Computed values

Task: estimate the r2SCAN meta-GGA result for the 11 O atoms (those within 4 Å of the defect) at an O vacancy (charge +2; the missing O was bonded to 2 In and 1 Ga; nearest metals Ga at 2.4 Å, In at 2.4 Å, In at 2.4 Å, Zn at 3.0 Å and In at 3.6 Å) in a-In–Ga–Zn–O with cation ratio In:Ga:Zn = 1:2:1 (remark: not checked against measurements; a learned potential made the glass; without the cell's charged background, about 0.2 eV higher per unit of positive charge).
Answer: mean initial-state O 1s binding-energy shift (relative to the same atoms without the defect) 0.43 eV

Task: estimate the r2SCAN meta-GGA result for the 12 non-hydroxyl O atoms (those within 4 Å of the defect) at interstitial H (charge +1; as a hydroxyl; nearest metals Zn at 2.4 Å, Zn at 2.5 Å, In at 2.6 Å, In at 2.7 Å and In at 2.7 Å) in a-In-Zn-O (cation ratio In:Zn = 1:3) (remark: not checked against measurements; a learned potential made the glass; without the cell's charged background, about 0.2 eV higher per unit of positive charge).
Answer: mean initial-state O 1s binding-energy shift (relative to the same atoms without the defect) 0.11 eV

Q: What does r2SCAN meta-GGA give for the 19 O atoms (those within 4 Å of the defect) at an O vacancy with one H 2.9 Å away (charge -1; as H on metal; the missing O was bonded to 2 In, 1 Ga and 1 Zn; the metals nearest to the vacant site are Ga at 1.6 Å, In at 1.9 Å, Zn at 2.3 Å, In at 2.3 Å and Zn at 3.0 Å) in amorphous In-Ga-Zn oxide (In:Ga:Zn = 2:1:1) (remark: not checked against measurements; a learned potential made the glass; it may ionize in a larger cell; metals trap two of the electrons, and in HSE06 such forms are almost never as stable as charge +1; without the cell's charged background, about 0.2 eV higher per unit of positive charge)?
A: The mean initial-state O 1s binding-energy shift (relative to the same atoms without the defect) is -0.08 eV.

Task: estimate the r2SCAN meta-GGA result for the 12 non-hydroxyl O atoms (those within 4 Å of the defect) at interstitial H (charge +1; as a hydroxyl; nearest metals Ga at 2.4 Å, Ga at 2.6 Å, Zn at 2.6 Å, Ga at 2.6 Å and Zn at 3.2 Å) in amorphous Ga-Zn oxide (Ga:Zn = 2:1) (remark: not checked against measurements; a learned potential made the glass; without the cell's charged background, about 0.2 eV higher per unit of positive charge).
Answer: mean initial-state O 1s binding-energy shift (relative to the same atoms without the defect) 0.18 eV

Task: estimate the r2SCAN meta-GGA result for the 12 O atoms (those within 4 Å of the defect) at an O vacancy (charge 0; the missing O was bonded to 1 In, 1 Ga and 2 Zn; nearest metals Ga at 1.5 Å, Zn at 1.7 Å, Zn at 2.1 Å, In at 2.4 Å and Zn at 3.4 Å) in a-In–Ga–Zn–O with cation ratio In:Ga:Zn = 4:2:3 (remark: not checked against measurements; a learned potential made the glass).
Answer: mean initial-state O 1s binding-energy shift (relative to the same atoms without the defect) 0.03 eV

Task: estimate the r2SCAN meta-GGA result for the 14 O atoms (those within 4 Å of the defect) at an O vacancy (charge +2; the missing O was bonded to 1 In, 2 Ga and 1 Zn; nearest metals Zn at 2.4 Å, Ga at 2.5 Å, In at 2.8 Å, Ga at 2.9 Å and Ga at 3.5 Å) in amorphous In-Ga-Zn oxide (In:Ga:Zn = 3:2:1) (remark: not checked against measurements; a learned potential made the glass; without the cell's charged background, about 0.2 eV higher per unit of positive charge).
Answer: mean initial-state O 1s binding-energy shift (relative to the same atoms without the defect) 0.16 eV

Q: What does r2SCAN meta-GGA give for the 12 O atoms (those within 4 Å of the defect) at an O vacancy (charge +2; the missing O was bonded to 2 Ga and 1 Zn; nearest metals Zn at 1.6 Å, Ga at 2.2 Å, Ga at 2.6 Å, Zn at 3.2 Å and Ga at 3.3 Å) in amorphous Ga-Zn oxide (Ga:Zn = 1:1) (remark: not checked against measurements; a learned potential made the glass; includes a lasting rearrangement of the glass; without the cell's charged background, about 0.2 eV higher per unit of positive charge)?
A: The mean initial-state O 1s binding-energy shift (relative to the same atoms without the defect) is 0.17 eV.

Task: estimate the r2SCAN meta-GGA result for the 12 non-hydroxyl O atoms (those within 4 Å of the defect) at interstitial H (charge -1; as a hydroxyl; nearest metals Zn at 2.6 Å, Zn at 2.7 Å, Ga at 2.7 Å, In at 2.8 Å and Ga at 2.9 Å) in a-In–Ga–Zn–O with cation ratio In:Ga:Zn = 1:3:2 (remark: not checked against measurements; a learned potential made the glass; metals trap two of the electrons, and in HSE06 such forms are almost never as stable as charge +1; without the cell's charged background, about 0.2 eV higher per unit of positive charge).
Answer: mean initial-state O 1s binding-energy shift (relative to the same atoms without the defect) 0.03 eV